Calculated properties

| Compound | Symmetry | Case | Functional | Result |
|---|---|---|---|---|
| cubic MgHg12 | Im-3, cubic | - | r2SCAN+rVV10 | bulk modulus 37 GPa |
| ScZrGe4 | Amm2 | (102) surface | DFT (r2SCAN) | surface energy 1.18 J/m² |
| triclinic Y8TcSi7O28 | P1, triclinic | - | PBE0 | formation energy -3.24 eV per atom |
| AlGeSe3 | R-3 | - | hybrid DFT (HSE06) | calculated least direct gap 2.57 eV |